Calculated properties

Within HSE06, oxygen-site nitrogen (1-fold site) in Zn4SnSiO8 in F-43m, #216 (1 in 32) is found to have a total magnetic moment per cell of 1 Bohr magnetons and a maximum spin magnetic moment on a single atom of 0.482 Bohr magnetons.
Ge5SnSiC5 in Pm, #6 was studied in PBEsol, where its formation enthalpy equals 0.7 eV per atom.